r2SCAN+D3(BJ)-ATM predicts that a neutral S-on-Mo antisite (next to 3 S and 3 Se) in WMo2S3Se3 [P3m1] (36-atom cell) (remark: doubtful: the moment doesn't fit the electron count, so bands are partly filled on this k-mesh) has a total spin moment per cell of 0.501 μB and a highest spin moment of any atom of 0.099 μB.
r2SCAN gives I substituting for Te (site 5 of 5) in Be3Zn3SeTe5 [P3m1] (1 in 15) (remark: doubtful) a total spin moment per cell of 0.491 μB and a highest spin moment of any atom of 0.042 μB.